{"compound": "amorphous InGaZnO4", "system": "Ga atom (bonded to 5 O; 3.63 Å from the defect) at interstitial H (charge -1; as a hydroxyl; nearest metals Ga at 2.4 Å, In at 2.6 Å, Ga at 2.7 Å, Zn at 2.8 Å and In at 3.3 Å)", "method": "DFT (r2SCAN)", "remark": "such values missed their lab check; a learned potential made the glass; it may ionize in a larger cell; metals trap two of the electrons, and in HSE06 such forms are almost never as stable as charge +1", "quadrupole coupling C_Q of ⁷¹Ga [MHz]": 18.2, "field-gradient asymmetry η": 0.40}